Simulation summary

hydroxylated α-cristobalite SiO2(101) (single silanols, 4.9 OH/nm²), surface O atom (bonded to H and Si, and to Al of the adsorbate; donating an H bond to Cl; level with the adsorbate-free surface's top heavy atom) beside the adsorbed product of the step Al-O-H* + HfCl4 → Al-O-HfCl3* + HCl (earlier: AlMe3 monomer binds at O-H and loses Me as CH4, then H2O replaces the grafted group's Me with OH, releasing CH4 (twice)), areal coverage of 0.61 per square nanometer / HSE06 ΔSCF on r2SCAN+rVV10 geometries (remark: its lab check passed, but had no case like this; the product may have lower forms) / core-level O 1s binding energy (from the vacuum level of the adsorbate-free surface, calibrated to one measured line) 539.68 eV / core-level O 1s binding-energy shift (relative to the substrate's own line) 1.73 eV